GW (G₀W₀@r2SCAN) predicts that Ag1 Cd1 Ge1 Na1 O4 (#82) (constrained to the NaAgCdPbO4 lattice) has a calculated VBM–CBM gap of 2.0 eV.

DFT-LDA predicts that Cs3 Li3 P2 (#166) has a low-frequency dielectric constant of 16.